Simulation summary

HfCuSi$_{2}$(113) surface (P4/nmm) was studied in GGA-PBEsol, where its work function equals 4.15 eV.

Ta$_{5}$AlSb$_{2}$(211) surface (I4/mcm) was studied in GGA-PBEsol, where its work function equals 4.02 eV.

L10 MnGa(101) surface was studied in r²SCAN, where its work function equals 4.54 eV.

The (023) surface of NaTa3N5 (Cmcm) was studied in r²SCAN, where its work function equals 3.39 eV.

BaAg$_{4}$Cd(10-12) surface (P6/mmm) was studied in GGA-PBEsol, where its work function equals 3.48 eV.

When CrB (Cmcm) is measured, the work function is 3.02 eV (extrapolated to 0 K from linear high-temperature dependence). Within GGA-PBEsol, tetragonal chromium monoboride(112) surface (I4$_{1}$/amd) (without spin polarization) is found to have a work function of 5.13 eV.

Mo$_{2}$MnB$_{2}$(210) surface (P4/mbm) was studied in r²SCAN, where its work function equals 4.56 eV.

Within r²SCAN, the (11-28) surface of HfTaP2 (P63/mmc) is found to have a work function of 4.17 eV.

Y$_{5}$Zr$_{6}$NbN$_{12}$(110) surface (P4/mmm) was studied in GGA-PBEsol, where its work function equals 2.32 eV.

Within r²SCAN, the (110) facet of vanadium monoboride (VB) (I4$_{1}$/amd) is found to have a work function of 4.61 eV.

Within r²SCAN, the (201) surface of ZrCoGe (Pnma) is found to have a work function of 3.85 eV.

Within r2SCAN+rVV10, Sn$_{4}$S$_{5}$(211) surface (I4/m) is found to have a work function of 4.32 eV.

The (110) surface of LiMg2SbP (Cmcm) was studied in LDA, where its work function equals 3.66 eV.

Within GGA-PBEsol, Ta$_{4}$O(100) surface (I4/mmm) is found to have a work function of 4.09 eV.

The (010) facet of iron diantimonide (FeSb$_{2}$) (Pnnm) (without spin polarization) was studied in GGA-PBEsol, where its work function equals 4.68 eV.

TcOsGa$_{2}$AlGe(100) surface (C2) was studied in r²SCAN, where its work function equals 4.60 eV.